Calculated properties

r2SCAN meta-GGA gives HfTa₂ (I4/mmm, No. 139) a V/N of 19.5 A^3/atom.

r2SCAN meta-GGA predicts that C₃HfZr₂ (P3̄m1, No. 164) has a V/N of 12.9 A^3/atom.